According to ωB97M-V//PBE0-D3(BJ), the gas-phase reaction GaMe2(OMe) → GaHMe2 + HCHO (remark: not checked against measurements) has a reaction enthalpy change, ΔH_rxn (298 K) of 153.4 kJ/mol, a reaction Gibbs free energy at 298 K and 1 bar of 109 kJ/mol, a reaction Gibbs free energy at 500 K and 1 bar of 78 kJ/mol and a reaction Gibbs free energy at 700 K and 1 bar of 47 kJ/mol. According to r2SCAN-D4//ωB97X-D3(BJ), the gas-phase protolysis Rh(Me-amd)(CO)2 + HI → RhI(CO)2 + HMe-amd (HMe-amd: N,N'-dimethylacetamidine, Me-amd: N,N'-dimethylacetamidinate) (remark: the same calculation in ωB97M-V missed its lab check on transition metals' reaction enthalpies) has an enthalpy change from reactants to products at 298 K of 23.8 kJ/mol. According to ωB97M(2)//PBE0-D3(BJ), the gas-phase reaction AlH(CH3)Cl → AlH(CH3) + Cl (remark: not checked against measurements) has a molar enthalpy of reaction at 298 K of 508.8 kJ/mol. According to ωB97M(2)//PBE0-D3(BJ), the gas-phase reaction Mo(EtCp)2H2 → Mo(EtCp)2 + H2 (remark: not checked against measurements) has a reaction enthalpy change, ΔH_rxn (298 K) of 135.9 kJ/mol. According to PBE0-D3(BJ), the gas-phase reaction Al(C2H5)2(EtCp) → Al(cyclo[C(CH2)CHCHCHCH])(C2H5)2 + CH3 (remark: not checked against measurements) has a molar enthalpy of reaction at 298 K of 307.4 kJ/mol and a reaction entropy at 298 K and 1 bar of 171 J/(mol K). At the PW6B95-D3(BJ)//ωB97X-D3(BJ) level, the gas-phase protolysis MoH2Cp2 + CH3OH → MoH(CH3O)Cp2 + H2 (remark: the same calculation in ωB97M-V missed its lab check on transition metals' reaction enthalpies) shows an enthalpy change from reactants to products at 298 K of 23.9 kJ/mol. According to CCSD(T)//PBE0-D3(BJ), the gas-phase reaction CdH2 → Cd + H2 (remark: not checked against measurements) has a reaction enthalpy change, ΔH_rxn (298 K) of -64.8 kJ/mol. According to ωB97M-V//ωB97X-D3(BJ), the vapor-phase oxidative addition (OA) step Mo(CO)5 + SiH2Cl2 → MoH(SiHCl2)(CO)5 (remark: this method missed its lab check on transition metals' reaction enthalpies; the bond is only partly broken in the product) has an enthalpy change from reactants to products at 298 K of -85.4 kJ/mol, a reaction Gibbs energy ΔrG at 100 °C and 1 bar of -22.6 kJ/mol, a reaction Gibbs energy ΔrG at 200 °C and 1 bar of -4.7 kJ/mol, a reaction Gibbs energy ΔrG at 300 °C and 1 bar of 13.1 kJ/mol and a reaction Gibbs energy ΔrG at 400 °C and 1 bar of 30.9 kJ/mol. At the PW6B95-D3(BJ)//ωB97X-D3(BJ) level, gas-phase ligand exchange between ZrF4 and AlCl3 to form ZrClF3 and AlCl2F (remark: not checked against measurements) shows an enthalpy change from reactants to products at 298 K of -2.0 kJ/mol. At the CCSD(T)//PBE0-D3(BJ) level, the gas-phase reaction AlH2(iPr) → AlH + C3H8 (remark: not checked against measurements) shows a reaction enthalpy change, ΔH_rxn (298 K) of 88.0 kJ/mol. At the ωB97M(2)//PBE0-D3(BJ) level, the gas-phase reaction Ti(NMe2)3(StBu) → Ti(NMe2)3(SH) + Me2C=CH2 (remark: not checked against measurements) shows a reaction enthalpy change, ΔH_rxn (298 K) of 67.6 kJ/mol. According to r2SCAN-D4//PBE0-D3(BJ), the gas-phase reaction MoOCl3 → MoCl3 + O (remark: not checked against measurements) has a molar enthalpy of reaction at 298 K of 613.4 kJ/mol. At the PW6B95-D3(BJ)//ωB97X-D3(BJ) level, gas-phase ligand exchange between RuF5 and SiH2Cl2 to form RuHF4 and SiHCl2F (remark: not checked against measurements) shows an enthalpy change from reactants to products at 298 K of -228.9 kJ/mol. At the ωB97M-V//PBE0-D3(BJ) level, the gas-phase reaction SiI3OCH(CH3)2 → CH3CHCH2 + SiI3OH (remark: not checked against measurements) shows a molar enthalpy of reaction at 298 K of 73.0 kJ/mol. According to ωB97M-V//ωB97X-D3(BJ), the gas-phase reaction Hf(CH3)2Cp2 + Si(OH)(NH2)3 → Hf(OSi(NH2)3)(CH3)Cp2 + CH4 (second reactant: a molecular model of a silanol on nitride; surface modeled: silicon nitride) (remark: not checked against measurements) has an enthalpy change from reactants to products at 298 K of -192.1 kJ/mol, a reaction Gibbs energy ΔrG at 100 °C and 1 bar of -170.9 kJ/mol, a reaction Gibbs energy ΔrG at 200 °C and 1 bar of -163.9 kJ/mol, a reaction Gibbs energy ΔrG at 300 °C and 1 bar of -156.4 kJ/mol and a reaction Gibbs energy ΔrG at 400 °C and 1 bar of -148.7 kJ/mol. At the PW6B95-D3(BJ)//ωB97X-D3(BJ) level, the gas-phase reaction HCl + Si(OSiH3)3 → H + SiCl(OSiH3)3 (second reactant: a molecular model of an E′ centre, which is a threefold Si with an unpaired electron; surface modeled: silica) (remark: not checked against measurements) shows an enthalpy change from reactants to products at 298 K of -66.5 kJ/mol. At the PW6B95-D3(BJ)//ωB97X-D3(BJ) level, the gas-phase protolysis HfF4 + HI → HfF3I + HF (remark: the same calculation in ωB97M-V missed its lab check on transition metals' reaction enthalpies) shows an enthalpy change from reactants to products at 298 K of 36.7 kJ/mol. At the PW6B95-D3(BJ)//ωB97X-D3(BJ) level, the protonolysis reaction SnCl2(g) + HCOOH(g) → Sn(HCOO)Cl(g) + HCl(g) shows an enthalpy change from reactants to products at 298 K of 2.8 kJ/mol. At the ωB97M(2)//PBE0-D3(BJ) level, the gas-phase reaction ZnH2 + H2O → ZnH(OH) + H2 (remark: not checked against measurements) shows a reaction enthalpy change, ΔH_rxn (298 K) of -39.7 kJ/mol. At the r2SCAN-D4//ωB97X-D3(BJ) level, the vapor-phase oxidative addition (OA) step W(CO)5 + SiH4 → WH(SiH3)(CO)5 (remark: the same calculation in ωB97M-V missed its lab check on transition metals' reaction enthalpies; the bond is only partly broken in the product) shows an enthalpy change from reactants to products at 298 K of -80.3 kJ/mol. At the CCSD(T)//PBE0-D3(BJ) level, the gas-phase reaction P(OiPr)3 → P(OH)(OiPr)2 + propene (remark: not checked against measurements) shows a reaction enthalpy change, ΔH_rxn (298 K) of 66.3 kJ/mol. According to PBE0-D3(BJ)//ωB97X-D3(BJ), vapor-phase NH3 addition to OsO4 producing OsO3(NH2)(OH) (remark: not checked against measurements) has an enthalpy change from reactants to products at 298 K of 70.2 kJ/mol. At the r2SCAN-D4//PBE0-D3(BJ) level, the gas-phase reaction CH2CHOH → C2H2 + H2O (remark: not checked against measurements) shows a molar enthalpy of reaction at 298 K of 141.4 kJ/mol. At the ωB97M(2)//PBE0-D3(BJ) level, the gas-phase reaction SiCl3(OiPr) → SiHCl3 + Me2CO (remark: not checked against measurements) shows a reaction enthalpy change, ΔH_rxn (298 K) of 165.2 kJ/mol.